Calculated properties

MgGa2GeN4 in Pm, #6; SevenNet-0 (machine-learned potential); formation energy from the elements: -0.53 eV atom⁻¹
ZrMoNbN3 (zirconium molybdenum niobium nitride) in P3m1, #156; RPA@r²SCAN; formation energy from the elements: -0.99 eV atom⁻¹